BiRhMn (F-43m) by SevenNet-l3i5 (machine-learned potential) → atomic volume 20 A^3/atom
MoBa3O6 (R-3) by GGA-PBEsol → atomic volume 18 A^3/atom
ZnLiKTe2 (I-4m2) by PBEsol+D3 → atomic volume 27 A^3/atom
PbTi10Si (C2/m) by HISS → atomic volume 17 A^3/atom
Cu2InGaSe4 (I-4), -1% uniaxial strain along [110] by r²SCAN+D3(BJ)-ATM → atomic volume 23 A^3/atom
AuAgSr2AsPO8 (Amm2) by mBEEF → atomic volume 15 A^3/atom
PdSe5 (P2/m) by DFT-LDA → atomic volume 20 A^3/atom
BaSrCaB2O6 (Cm) by r²SCAN+D4 → atomic volume 13 A^3/atom